DFT results

| Compound | Space group | Theory | Result |
|---|---|---|---|
| Mg2Ni2Sn | Immm | r2SCAN | hyperbolic window width 0.00 eV; average interband ε₂ between 800 and 2500 nm 24 |
| orthorhombic Sc12Ni5Ga | #71 | r2SCAN | imaginary part of the interband dielectric function at 3 eV 12; imaginary part of the interband dielectric function at 5 eV 6.7 |
| cubic Gd3AlO | #221 | r2SCAN | mean atomic volume 21.9 A^3/atom |
| orthorhombic La3TiN4 | #31 | r2SCAN | La 5d contribution to N(EF) in states per eV per La atom 0.30; La 4f contribution to N(EF) in states per eV per La atom 0.068; Ti 3d contribution to N(EF) in states per eV per Ti atom 0.16; N 2p contribution to N(EF) in states per eV per N atom 0.040 |
| tetragonal K2BaCeF8 | #119 | r2SCAN | ΔE_hull 3 meV/atom; cohesive energy 5.01 eV atom⁻¹; mass per unit volume 4.02 g/cc |
| monoclinic C4H5CdN2O4P | #14 | r²SCAN+rVV10 shifted to the HSE06 gap | n∞ 1.72; ε_inf 2.96; index of refraction at 589 nm 1.75; birefringence in the long-wavelength limit 0.121; birefringence value (Δn) at λ = 589 nm 0.136; Abbe number 30 |
| orthorhombic HoNi5Si3 | #62 | r2SCAN | holmium 5d occupation number per atom 2.4; band center ε_5d − EF of occupied Ho states -3.22 eV; nickel 3d occupation number per atom 8.9; band center ε_3d − EF of occupied Ni states -2.41 eV; silicon 3p occupation number per atom 3.1; band center ε_3p − EF of occupied Si states -4.19 eV |
| hexagonal LaNi2Ga3 | #191 | r2SCAN | gallium 4s occupation number per atom 1.1; band center ε_4s − EF of occupied Ga states -6.86 eV; gallium 4p occupation number per atom 2.3; band center ε_4p − EF of occupied Ga states -3.52 eV |